a C dangling bond (backed by three C) with added H near the interface of SiO2 on diamond(111), 0.9 Å into the diamond from interface 1 by HISS (remark: one site in one model; shallow levels aren't counted; a lower structure may be missing) => stable charge across the gap of diamond 0.00 e